Within harmonic transition-state theory on RPBE//rev-vdW-DF2, the reaction TiCpCl2* + AlH(CH3)2Cl* → Ti(CH3)CpCl2* + AlH(CH3)Cl* on Al-terminated Al3Ti(110) (remark: a much lower path may exist) is found to have a log10 of the forward rate constant in s⁻¹ (200 °C, per site at unit coverages) of -5.9, a log10 of the forward rate constant in s⁻¹ (300 °C, per site at unit coverages) of -2.6, a log10 of the forward rate constant in s⁻¹ (400 °C, per site at unit coverages) of -0.3 and a log10 of the backward rate constant in s⁻¹ (300 °C, per site at unit coverages) of 3.7.
hfac* + CH3OH* → Hhfac* + CH3O* on Rh(111) (Hhfac: hexafluoroacetylacetone (enol), hfac: hexafluoroacetylacetonate) was studied in harmonic transition-state theory on rev-vdW-DF2 (remark: this method missed its lab check on barriers; a lower minimum lies just before the saddle; no saddle was found on the path), where its log10 of the forward rate constant in s⁻¹ (200 °C, per site at unit coverages) equals 11.4, its log10 of the forward rate constant in s⁻¹ (300 °C, per site at unit coverages) equals 11.5 and its log10 of the forward rate constant in s⁻¹ (400 °C, per site at unit coverages) equals 11.6.
the reaction CH2CO* → CH2* + CO* on Mo(321) was studied in harmonic transition-state theory on rev-vdW-DF2 (remark: this method missed its lab check on barriers), where its log10 of the forward rate constant in s⁻¹ (200 °C) equals 5.2, its log10 of the forward rate constant in s⁻¹ (300 °C) equals 6.6, its log10 of the forward rate constant in s⁻¹ (400 °C) equals 7.7, its log10 of the backward rate constant in s⁻¹ (300 °C, per site at unit coverages) equals 4.5 and its log10 of the reaction probability per collision from the gas (300 °C) equals 0.0.
the reaction SiI* → I* + Si* on Si/Ti-terminated C54-TiSi2(131) (axes a < b < c) was studied in harmonic transition-state theory on optB88-vdW//rev-vdW-DF2 (remark: the same calculation in rev-vdW-DF2 missed its lab check on barriers; the surface itself rearranges), where its log10 of the forward rate constant in s⁻¹ (200 °C) equals 10.1, its log10 of the forward rate constant in s⁻¹ (300 °C) equals 10.6 and its log10 of the forward rate constant in s⁻¹ (400 °C) equals 11.0.
Within harmonic transition-state theory on RPBE//rev-vdW-DF2, the elementary step cyclo[CH2CH2CH2CH2CH2CH2CH2CH2]* → cyclo[CH2CH2CH2CH2CH2CH2CH2CH]* + H* on the Cu(111) surface (remark: the reactant is unbound in this method, so this means little) is found to have a log10 of the forward rate constant in s⁻¹ (200 °C) of -5.0, a log10 of the forward rate constant in s⁻¹ (300 °C) of -1.9 and a log10 of the forward rate constant in s⁻¹ (400 °C) of 0.3.
the reaction Ru(C6H6)(chd)* + O* → Ru(chd)* + cyclo[CH(O)CHCHCHCHCH]* on Ru(0001) (chd: 1,3-cyclohexadiene) was studied in harmonic transition-state theory on RPBE//rev-vdW-DF2 (remark: the path may rise further; only an estimate, as no saddle converged), where its log10 of the forward rate constant in s⁻¹ (200 °C, per site at unit coverages) equals 0.5, its log10 of the forward rate constant in s⁻¹ (300 °C, per site at unit coverages) equals 2.6, its log10 of the forward rate constant in s⁻¹ (400 °C, per site at unit coverages) equals 4.1 and its log10 of the backward rate constant in s⁻¹ (300 °C, per site at unit coverages) equals -3.0.
Within harmonic transition-state theory on RPBE//rev-vdW-DF2, the reaction Ta(NH2)I2* → TaI2* + NH2* on N-terminated ε-TaN(10-11) is found to have a log10 of the forward rate constant in s⁻¹ (200 °C) of 5.0, a log10 of the forward rate constant in s⁻¹ (300 °C) of 6.4, a log10 of the forward rate constant in s⁻¹ (400 °C) of 7.4 and a log10 of the backward rate constant in s⁻¹ (300 °C, per site at unit coverages) of 5.2.
the bond scission of adsorbed BHCl2 that gives BHCl* and Cl* on tungsten (110) was studied in harmonic transition-state theory on r2SCAN+rVV10//rev-vdW-DF2 (remark: the same calculation in rev-vdW-DF2 missed its lab check on barriers), where its log10 of the forward rate constant in s⁻¹ (200 °C) equals 12.6, its log10 of the forward rate constant in s⁻¹ (300 °C) equals 12.7, its log10 of the forward rate constant in s⁻¹ (400 °C) equals 12.7, its log10 of the backward rate constant in s⁻¹ (300 °C, per site at unit coverages) equals 2.5 and its log10 of the reaction probability per collision from the gas (300 °C) equals 0.0.
the reaction MoO(NH)(OH)* → MoO(NH)* + OH* on Mo/N-terminated β-Mo2N(001) was studied in harmonic transition-state theory on RPBE//rev-vdW-DF2 (remark: the program warned about an electronic state), where its log10 of the forward rate constant in s⁻¹ (200 °C) equals 7.7, its log10 of the forward rate constant in s⁻¹ (300 °C) equals 8.6, its log10 of the forward rate constant in s⁻¹ (400 °C) equals 9.3 and its log10 of the backward rate constant in s⁻¹ (300 °C, per site at unit coverages) equals 8.6.
the elementary step Al(N(CH3)2)Cl* → Cl* + Al(N(CH3)2)* on the Al/Ir termination of IrAl(110) was studied in harmonic transition-state theory on RPBE//rev-vdW-DF2, where its log10 of the forward rate constant in s⁻¹ (200 °C) equals 6.5, its log10 of the forward rate constant in s⁻¹ (300 °C) equals 7.8, its log10 of the forward rate constant in s⁻¹ (400 °C) equals 8.7 and its log10 of the backward rate constant in s⁻¹ (300 °C, per site at unit coverages) equals 10.7.
the bond scission of adsorbed CH3CH that gives CH2CH* and H* on nickel (111) was studied in harmonic transition-state theory on optB88-vdW//rev-vdW-DF2 (remark: the same calculation in rev-vdW-DF2 missed its lab check on barriers), where its log10 of the forward rate constant in s⁻¹ (200 °C) equals 7.2, its log10 of the forward rate constant in s⁻¹ (300 °C) equals 8.2, its log10 of the forward rate constant in s⁻¹ (400 °C) equals 8.9 and its log10 of the backward rate constant in s⁻¹ (300 °C, per site at unit coverages) equals 7.7.
H2* + F* → HF* + H* on tetragonal MoSi2 (112), Si-terminated surface was studied in harmonic transition-state theory on r2SCAN+rVV10//rev-vdW-DF2 (remark: the same calculation in rev-vdW-DF2 missed its lab check on barriers), where its log10 of the forward rate constant in s⁻¹ (200 °C, per site at unit coverages) equals -8.5, its log10 of the forward rate constant in s⁻¹ (300 °C, per site at unit coverages) equals -5.4, its log10 of the forward rate constant in s⁻¹ (400 °C, per site at unit coverages) equals -3.3 and its log10 of the backward rate constant in s⁻¹ (300 °C, per site at unit coverages) equals 5.6.
SiH2CH3* dissociation into CH3* and SiH2* on the Co/Si-terminated CoSi(100) surface was studied in harmonic transition-state theory on RPBE//rev-vdW-DF2, where its log10 of the forward rate constant in s⁻¹ (200 °C) equals 2.0, its log10 of the forward rate constant in s⁻¹ (300 °C) equals 3.7, its log10 of the forward rate constant in s⁻¹ (400 °C) equals 5.0 and its log10 of the backward rate constant in s⁻¹ (300 °C, per site at unit coverages) equals 7.2.
the reaction Ti(CH3NCH2)(N(CH3)2)3* → Ti(N(CH3)2)3* + CH3NCH2* on Al-terminated γ-TiAl(110) was studied in harmonic transition-state theory on RPBE//rev-vdW-DF2 (remark: may include the slab's own magnetism; a lower path, on which other bonds change too, may exist), where its log10 of the forward rate constant in s⁻¹ (200 °C) equals 9.7, its log10 of the forward rate constant in s⁻¹ (300 °C) equals 10.4, its log10 of the forward rate constant in s⁻¹ (400 °C) equals 10.9 and its log10 of the backward rate constant in s⁻¹ (300 °C, per site at unit coverages) equals 0.3.
*Al(CH3)3Cl + *NiCl → *Al(CH3)2Cl + *Ni(CH3)Cl on the mixed Al/Ni-terminated NiAl(110) surface was studied in harmonic transition-state theory on rev-vdW-DF2 (remark: this method missed its lab check on barriers; the path may rise further; only an estimate, as no saddle converged), where its log10 of the forward rate constant in s⁻¹ (200 °C, per site at unit coverages) equals 9.4, its log10 of the forward rate constant in s⁻¹ (300 °C, per site at unit coverages) equals 10.1, its log10 of the forward rate constant in s⁻¹ (400 °C, per site at unit coverages) equals 10.5 and its log10 of the backward rate constant in s⁻¹ (300 °C, per site at unit coverages) equals 2.0.
Within harmonic transition-state theory on optB88-vdW//rev-vdW-DF2, splitting of CH3NH2* into co-products CH3* and NH2* on the (111) face of iridium (remark: the same calculation in rev-vdW-DF2 missed its lab check on barriers; a stray imaginary mode, so a lower structure may lie near) is found to have a log10 of the forward rate constant in s⁻¹ (200 °C) of -12.3, a log10 of the forward rate constant in s⁻¹ (300 °C) of -7.8, a log10 of the forward rate constant in s⁻¹ (400 °C) of -4.5, a log10 of the backward rate constant in s⁻¹ (300 °C, per site at unit coverages) of -6.9 and a log10 of the reaction probability per collision from the gas (300 °C) of -12.1.
the reaction Sc(CH3NC(CH3)NCH2)(Me-amd)2* → Sc(Me-amd)2* + CH3NC(CH3)NCH2* on Al/Sc-terminated Al3Sc(111) (Me-amd: N,N'-dimethylacetamidinate) was studied in harmonic transition-state theory on RPBE//rev-vdW-DF2 (remark: the barrier may be too low, as DFT didn't follow the whole path), where its log10 of the forward rate constant in s⁻¹ (200 °C) equals 7.4, its log10 of the forward rate constant in s⁻¹ (300 °C) equals 8.3, its log10 of the forward rate constant in s⁻¹ (400 °C) equals 8.9 and its log10 of the backward rate constant in s⁻¹ (300 °C, per site at unit coverages) equals 1.1.
the reaction AlH(Cp)* → Al(Cp)* + H* on Al/Co-terminated CoAl(110) was studied in harmonic transition-state theory on RPBE//rev-vdW-DF2, where its log10 of the forward rate constant in s⁻¹ (200 °C) equals 12.8, its log10 of the forward rate constant in s⁻¹ (300 °C) equals 12.8, its log10 of the forward rate constant in s⁻¹ (400 °C) equals 12.9 and its log10 of the backward rate constant in s⁻¹ (300 °C, per site at unit coverages) equals 1.0.
the reaction Co(CH2CHCH)(CO)3* → Co(CO)3* + CH2CHCH* on Si-terminated CoSi2(111) was studied in harmonic transition-state theory on r2SCAN+rVV10//rev-vdW-DF2 (remark: the same calculation in rev-vdW-DF2 missed its lab check on barriers; further bonds break past the saddle), where its log10 of the forward rate constant in s⁻¹ (200 °C) equals 7.9, its log10 of the forward rate constant in s⁻¹ (300 °C) equals 8.8, its log10 of the forward rate constant in s⁻¹ (400 °C) equals 9.3 and its log10 of the backward rate constant in s⁻¹ (300 °C, per site at unit coverages) equals 5.3.
Within harmonic transition-state theory on optB88-vdW//rev-vdW-DF2, the surface dissociation step CH2N* + * → CH2* + N* on Ni/Si-terminated NiSi(111) (remark: the same calculation in rev-vdW-DF2 missed its lab check on barriers) is found to have a log10 of the forward rate constant in s⁻¹ (200 °C) of -1.5, a log10 of the forward rate constant in s⁻¹ (300 °C) of 1.2, a log10 of the forward rate constant in s⁻¹ (400 °C) of 3.1 and a log10 of the backward rate constant in s⁻¹ (300 °C, per site at unit coverages) of -0.4.
the CoCl2* + Si* → CoCl* + SiCl* step on the (0001) surface of Co was studied in harmonic transition-state theory on r2SCAN+rVV10//rev-vdW-DF2 (remark: the same calculation in rev-vdW-DF2 missed its lab check on barriers; the saddle is only one stage's, and another may be higher; DFT didn't follow the whole path), where its log10 of the forward rate constant in s⁻¹ (200 °C, per site at unit coverages) equals 12.1, its log10 of the forward rate constant in s⁻¹ (300 °C, per site at unit coverages) equals 12.3, its log10 of the forward rate constant in s⁻¹ (400 °C, per site at unit coverages) equals 12.4 and its log10 of the backward rate constant in s⁻¹ (300 °C, per site at unit coverages) equals 11.9.
the reaction Al(C2H5)2(EtCp)* → Al(C2H5)(EtCp)* + C2H5* on Al-terminated RuAl(100) was studied in harmonic transition-state theory on RPBE//rev-vdW-DF2, where its log10 of the forward rate constant in s⁻¹ (200 °C) equals 8.6, its log10 of the forward rate constant in s⁻¹ (300 °C) equals 9.5, its log10 of the forward rate constant in s⁻¹ (400 °C) equals 10.1, its log10 of the backward rate constant in s⁻¹ (300 °C, per site at unit coverages) equals 6.9 and its log10 of the reaction probability per collision from the gas (300 °C) equals -11.6.
Within harmonic transition-state theory on r2SCAN+rVV10//rev-vdW-DF2, the reaction Al(C2H5)Cl* → Al(C2H5)* + Cl* on Al-terminated Al3Ta(110) (remark: the same calculation in rev-vdW-DF2 missed its lab check on barriers; no saddle was found on the path) is found to have a log10 of the forward rate constant in s⁻¹ (200 °C) of 7.7, a log10 of the forward rate constant in s⁻¹ (300 °C) of 8.7 and a log10 of the forward rate constant in s⁻¹ (400 °C) of 9.5.
CH3NCCH2* → CH3NCCH* + H* on the Sc/Si-terminated ScSi(010) surface (lattice constants c < a < b) was studied in harmonic transition-state theory on optB88-vdW//rev-vdW-DF2 (remark: the same calculation in rev-vdW-DF2 missed its lab check on barriers), where its log10 of the forward rate constant in s⁻¹ (200 °C) equals 6.0, its log10 of the forward rate constant in s⁻¹ (300 °C) equals 7.3, its log10 of the forward rate constant in s⁻¹ (400 °C) equals 8.2, its log10 of the backward rate constant in s⁻¹ (300 °C, per site at unit coverages) equals 4.3 and its log10 of the reaction probability per collision from the gas (300 °C) equals 0.0.